First-principles data

tetragonal SrCaB4C4 (P4/mcc, tetragonal)
functional: HSE12
remark: doubtful: it includes the strain energy of another functional's geometry
E − E(I422 ordering): -0.943 meV per atom

TlInAl2Po4 (P4/nbm)
functional: AM05
remark: doubtful: it includes the strain energy of another functional's geometry
E − E(I422 ordering): 0.230 meV per atom

RbKP6 (P4/nbm)
functional: DFT-HSE06
E − E(I422 ordering): -1.740 meV per atom